r2SCAN+rVV10 predicts that LaOI in P4/nmm (at 600 K) has a lattice thermal conductivity of 2.8 W/(m K), an isotopically pure lattice thermal conductivity of 2.8 W/(m K), a lattice thermal conductivity in 100 nm grains of 2.3 W/(m K), a lattice thermal diffusivity of 1.8 mm²/s, an isochoric heat capacity of 1.54 MJ/(m³ K) and a heat capacity weighted anharmonic linewidth percent of frequency of 3.5. r2SCAN predicts that orthorhombic LiTiO(PO4) (at 300 K) has a lattice thermal conductivity of 3.3 W/(m K), an isotopically pure lattice thermal conductivity of 3.3 W/(m K), a lattice thermal conductivity in 100 nm grains of 2.8 W/(m K), a lattice thermal diffusivity of 1.3 mm²/s, an isochoric heat capacity of 2.60 MJ/(m³ K) and a heat capacity weighted anharmonic linewidth percent of frequency of 3.7.